Calculated properties

porous OSG (SiCOH) with CH3/Si = 2/3 (Si27C18O45H54 cell), one CH4 molecule, at the saddle point for passage through one cell's bottleneck, whose centre lies 3.16 Å from the closest atom of the undistorted glass network, closest approach 2.90 Å between H and H by r2SCAN+rVV10 (remark: the glass is a bond-switching model) => highest harmonic eigenfrequency of the guest with the glass immobilised 3140 cm^-1, guest harm. vib. freq. (2nd highest, glass fixed) 3130 cm^-1, 3rd highest harmonic normal-mode frequency of the gas species with the glass network fixed 3130 cm^-1, 4th highest harmonic frequency of the guest (host atoms fixed) 3010 cm^-1, 5th highest harmonic frequency of the guest (host atoms fixed) 1550 cm^-1, 6th highest harmonic frequency of the guest (host atoms fixed) 1550 cm^-1